First-principles data

Compound, Space group, System, Functional, Remark, Result
Zr, P63/mmc, Co on Zr's site at the I2 stacking fault on (0001), r2SCAN, -, "distance between cobalt and its closest atom, for Co on the site nearest the fault plane 3.111 Å; Co nearest-neighbour distance far from the fault plane 2.803 Å; ΔV_rel at a site remote from the fault plane -11.5 Å^3"
SiCl on Si-terminated tetragonal WSi₂(112) in the presence of preadsorbed oxygen (12.9 × 10¹⁴ atoms/cm²), -, simulation cell of 1.24 nm² in the surface plane, RPBE//rev-vdW-DF2, "the same calculation in rev-vdW-DF2 missed its lab check on clean surfaces; the surface itself rearranges; the layer rearranges into a higher form than its reference, and a lower one may exist; an adsorbed state may be short-lived; may include a further rebuilding of the surface", "formation energy (gas-phase references: SiH₄, HCl, H₂) 0.43 eV; coverage-induced change in adsorption energy from the clean surface (positive if weaker) 1.07 eV"
beta-Ga2O3, C2/m, "Ca on Ga's site, on the Ga site with 6 O neighbours at a mean 2.00 Å, net spin 1 μB at charge 0 and 0 μB at charge -1", r2SCAN, the host also self-traps holes; such energies were too low in their lab check, vertical hole photoionization energy of the defect in charge state 0 0.58 eV
"hydroxylated monoclinic ZrO2(-111), with 4.5 bridging OH per nm²", -, "N atom (bonded to 2 C and Zr; one of 2 alike) of intact adsorbed Zr(NEtMe)4, coverage 0.75 per nm²", PBEsol ΔSCF on r2SCAN+rVV10 geometries, "its lab check passed, but had no case like this; a bond of the surface opens", BE(N 1s) relative to E_vac of the surface prior to adsorption (single-line experimental calibration) 402.34 eV
reactant complex of the gas-phase protolysis Cu(hfac)(cod) + CH3OH → Cu(CH3O)(cod) + Hhfac, -, "singlet; Hhfac: hexafluoroacetylacetone (enol), cod: 1,5-cyclooctadiene, hfac: hexafluoroacetylacetonate", ωB97X-D3(BJ), -, H–O separation for the bond created by the reaction 1.90 Å; H-O Mayer bond order (bond formed by the reaction) 0.03
polar Pca2₁ HfO₂ containing Tm on 6.25% of cation sites together with compensating O-site vacancies on 1.56% of O sites, -, "fully relaxed, one Hf₃₀Tm₂O₆₃ SQS, uniform switching through the tetragonal P4_2/nmc structure", LDA, the same calculation in r2SCAN+rVV10 missed its lab check; the tetragonal structure is distorted; real films switch at far lower fields, "intrinsic coercive field for forward switching, from the steepest slope of the energy path 17.3 MV/cm; intrinsic coercive field for backward switching, from the steepest slope of the energy path 13.1 MV/cm"
AlH(CH₃)₂* → Al(CH₃)₂* + H* step on a NiAl(110) slab with Al/Ni termination and 1.2 iPr-dad per nm² already adsorbed, -, "1.64 nm² cell, iPr-dad: 1,4-diisopropyl-1,4-diazabutadiene", optB88-vdW//rev-vdW-DF2, the same calculation in rev-vdW-DF2 missed its lab check on clean surfaces' barriers; the clean surface's cell may differ in width, "ETS(covered) − ETS(clean), both relative to the gas phase -0.14 eV"
the reaction CH3N(CH2)CH3* → CH3N(CH)CH3* + H* on Al/Cu-terminated θ-CuAl2(101), -, -, rev-vdW-DF2, -, "d(C–H) at the transition state for the bond being cleaved 1.76 Å; abs(ν_imag) at the TS, rigid slab 611 cm⁻¹; net adsorbate charge at the transition state from Bader analysis -0.72 e; ZPE difference between transition state and initial state -0.19 eV"